DFT results

r²SCAN gives the (11$\bar{2}$0) surface of wurtzite SiGe (11.9-Å-thick slab passivated with hydrogen) a surface energy γ relative to the bulk crystal and gas-phase H$_{2}$ of 0.247 J/m².